{"compound": "Hg1 Mg2 O4 Zn1", "space_group": "P4/mmm", "system": "+1.5% biaxial strain in the (100) plane, other dimensions held", "method": "DFT (PBEsol)", "density of states within about 0.2 eV of the Fermi level [states/eV per atom]": 0.103, "energy relative to the unstrained cell [meV/atom]": 4.098, "mean in-plane stress, positive in tension [GPa]": 4.410}
{"compound": "Cd1 Sn1 Zn2", "space_group": "F-43m", "method": "DFT (PBEsol)", "remark": "doubtful: the k-mesh, or the interpolation on it, may be too coarse", "density of states within about 0.2 eV of the Fermi level [states/eV per atom]": 0.338}
{"compound": "S1 Se3 Ti2", "space_group": "P3m1", "system": "on the lattice of Mo2SSe3", "method": "LDA (VWN)", "density of states within about 0.2 eV of the Fermi level [states/eV per atom]": 0.420}
{"compound": "hcp rhodium", "space_group": "P63/mmc", "system": "at 6 GPa", "method": "DFT-LDA", "density of states within about 0.2 eV of the Fermi level [states/eV per atom]": 1.513, "mean Fermi velocity [10⁵ m/s]": 4.131}
{"compound": "Hf2 Mo1 S3 Te3", "space_group": "Cm", "method": "vdW-DF", "density of states within about 0.2 eV of the Fermi level [states/eV per atom]": 0.726}
{"compound": "LaYSb2", "space_group": "P4/mmm", "method": "DFT (PBEsol)", "density of states within about 0.2 eV of the Fermi level [states/eV per atom]": 0.139}
{"compound": "MoRu2Al", "space_group": "Fm-3m", "method": "r2SCAN meta-GGA", "density of states within about 0.2 eV of the Fermi level [states/eV per atom]": 0.926, "mean Fermi velocity [10⁵ m/s]": 2.523, "shear modulus (Hill average) [GPa]": 95.08, "Young's modulus (Hill average) [GPa]": 254.7, "elastic constant C11 [GPa]": 353.0, "elastic constant C12 [GPa]": 219.7}
{"compound": "Cd1 S1 Se1 Sn1", "space_group": "P4/mmm", "system": "at 1 GPa", "method": "DFT-LDA", "density of states within about 0.2 eV of the Fermi level [states/eV per atom]": 0.179, "mean Fermi velocity [10⁵ m/s]": 7.765}